Simulation summary

GGA-PBEsol run on Ni4MnCu3 in I4/mmm, tetragonal, +1.5% isotropic strain within the (001) plane finished: density of states within about 0.2 eV of the Fermi energy = 0.961 states/eV per atom, spin polarization near the Fermi level = -26.06 %, maximum atom-resolved spin moment = 3.259 Bohr magnetons
PET-OMat-S (machine-learned potential) run on NbW in Pm-3m, cubic finished: compression modulus = 227 GPa
RPBE run on Zn5SSe3Te in Imm2, +1.6% biaxial strain in the (001) plane finished: computed band gap = 0.99 eV
GGA-PBEsol run on wurtzite CdS in P63mc finished: unit-cell parameter a = 4.130 Å, lattice parameter c = 6.720 Å, theoretical density = 4.833 g/cc, mean distance to the closest neighbouring atom = 2.525 Å, distance from cadmium to the closest atom in its first coordination shell = 2.525 Å, distance from Cd to its farthest first-shell neighbor = 2.530 Å [measured: a = 4.136, c = 6.714 Å (hexagonal, 300 K), density = 4.83 g/cm³ (wurtzite)]
GGA-PBEsol run on CuAl5 in P-3m1, trigonal finished: unit-cell parameter a = 2.809 Å, lattice parameter c = 26.86 Å, theoretical density = 3.592 g/cc, mean distance to the closest neighbouring atom = 2.696 Å, distance from aluminum to the closest atom in its first coordination shell = 2.583 Å, distance from Al to its farthest first-shell neighbor = 2.874 Å
GGA-PBE run on MnFeNi6 in P4/mmm, tetragonal, uniaxial strain ∥ [001]: +1.2% finished: total magnetic moment per atom = 1.23 Bohr magnetons per atom
GGA-PBEsol run on Sr2BiTaO6 in Pmm2, orthorhombic, at 4 gigapascals finished: computed band gap = 1.61 eV
r²SCAN run on hexagonal WO3 in P6/mmm (remark: doubtful: it includes the strain energy of another functional's geometry) finished: energy relative to the P4/nmm phase = 36.09 meV atom⁻¹